First-principles data

Compound & Space group & System & Functional & Remark & Result \\
\hline
manganese cobalt germanide MnCo4Ge6 & I-42m, tetragonal & - & PET-OMat-S (machine-learned potential) & - & G_H 65.40 GPa; VRH-averaged elastic modulus E 170.4 GPa; c11 237.8 GPa; c12 84.71 GPa; c13 99.42 GPa; c33 253.9 GPa \\
1T-PtSe2 & P-3m1 & - & HSE06+D3(BJ) & - & density of electronic states g(E) within roughly 0.4 eV on either side of the Fermi level 0.132 states/eV per atom \\
Rh2Pt & I4/mmm & (110) surface, 9.5 Å film & rev-vdW-DF2 & - & density of electronic states g(E) within roughly 0.2 eV on either side of the Fermi level 1.777 states/eV per atom \\
RuCo2Ni2Si10 & I4/mmm & Sn substituting for Si (next to 2 Co, 2 Ni and 6 Si), 5% Sn & HSE06 hybrid DFT & doubtful: the cells may differ in a second way, such as a distortion that only some of them made, so their differences needn't come from the stated change & density of electronic states g(E) within roughly 0.4 eV on either side of the Fermi level 0.229 states/eV per atom \\
CNNb2 & P63/mmc, hexagonal & phosphorus-on-carbon substitution, site fraction 1/8 & DFT (PBEsol) & - & density of electronic states g(E) within roughly 0.4 eV on either side of the Fermi level 0.417 states/eV per atom \\
Mg5PdCu4 & P4/mmm & (110) surface, 4.4 Å film & HSE06 hybrid DFT & doubtful: it includes the strain energy of another functional's geometry & surface formation energy 0.98 J m-2 \\
Br5ClTi3 & Cm, monoclinic & - & DFT-LDA & doubtful: it includes the strain energy of another functional's geometry & enthalpy of mixing ΔH_mix from the R3m end members TiCl2 and TiBr2 3.554 meV per atom \\
intermetallic SrMg6Sn2 & P4/mmm, tetragonal & antimony-on-tin substitution, site fraction 1/8 & vdW-DF2 & doubtful & density of electronic states g(E) within roughly 0.4 eV on either side of the Fermi level 0.380 states/eV per atom \\
barium titanium selenide Ba2Ti3Se8 & C2/m, monoclinic & (1 1 0) facet, 13.2 Å thick film & HSE06 hybrid DFT & - & calculated smallest direct gap 1.676 eV \\
GeHf2O16SiTi4 & Immm, orthorhombic & - & LDA+U & - & CBM effective mass 1.22 m_0 \\
intermetallic Pt5Ni7 & C2/m, monoclinic & (0 0 1) facet, 16.4 Å thick film & HISS & doubtful: it includes the strain energy of another functional's geometry & surface formation energy 1.88 J m-2 \\
FeLuO3 orthoferrite & - & (1 0 0) facet, 8.3 Å thick film & HSE12s & - & valence band maximum below the vacuum level 6.59 eV \\
intermetallic LaYPd5Ga2 & P4/mmm, tetragonal & neutral palladium self-interstitial, 36-atom supercell & HSE06 hybrid DFT & - & density of electronic states g(E) within roughly 0.4 eV on either side of the Fermi level 0.378 states/eV per atom \\
intermetallic Sc3Zn2Ga & P-3m1, trigonal & neutral zinc antisite on the gallium site, supercell size: 36 atoms, reference: pure elements & PET-OMAD-S (machine-learned potential) & - & energy of formation 0.65 eV \\
Be2Zn3SSe4 & Cm & - & WC & - & CBM effective mass 0.16 m_0 \\
Cd2HgSeTe2 & P3m1 & Zn substituting for Hg (next to 4 Te), 25% Zn & HISS & - & calculated widest band gap in the vicinity of the Fermi level 0.651 eV; calculated energy separation between the highest filled and lowest empty states 0.651 eV \\
cesium magnesium cadmium arsenide CsMg2Cd2As3 & Pmmm, orthorhombic & neutral vacancy on the arsenic sublattice (4-fold site), 32-atom supercell & r2SCAN+rVV10 & - & calculated widest band gap in the vicinity of the Fermi level 0.781 eV; calculated energy separation between the highest filled and lowest empty states 0.000 eV \\
lithium cobalt oxide LiCo2O4 & Fd-3m, cubic & neutral cobalt antisite on the lithium site, 28-atom supercell & HSE06 hybrid DFT & - & cell spin magnetic moment 6 Bohr magnetons; maximum local spin moment 3.069 Bohr magnetons \\
silver zinc indium telluride AgZn2InTe4 & I-42m, tetragonal & cadmium-on-indium substitution, site fraction 1/4 & r2SCAN meta-GGA & - & energy of substitution 0.54 eV \\
As2In5P3 & C2, monoclinic & - & r2SCAN meta-GGA & - & formation enthalpy -0.38 eV/atom \\
MgAu6Zn5 & C2/m & neutral Zn vacancy (site 1 of 3), 24-atom cell, from the pure elements & HSE06 hybrid DFT & doubtful: it includes the strain energy of another functional's geometry & energy of formation 0.73 eV \\
intermetallic WCr2 & P63/mmc, hexagonal & (10-10) facet, 8.2 Å thick film & HISS & doubtful: it includes the strain energy of another functional's geometry & surface formation energy 3.65 J m-2 \\
cadmium tin oxide CdSn3O4 & P21/m, monoclinic & nitrogen-on-oxygen substitution (site 1 of 4), site fraction 1/16 & HSE06+D3(BJ) & doubtful: it includes the strain energy of another functional's geometry & energy of substitution 4.13 eV \\
intermetallic Hf2Co2In & P4/mbm, tetragonal & - & DFT (PBEsol) & - & density of electronic states g(E) within roughly 0.2 eV on either side of the Fermi level 0.855 states/eV per atom; G_H 64.12 GPa; VRH-averaged elastic modulus E 169.2 GPa; c11 227.3 GPa; c12 114.0 GPa; c13 126.8 GPa \\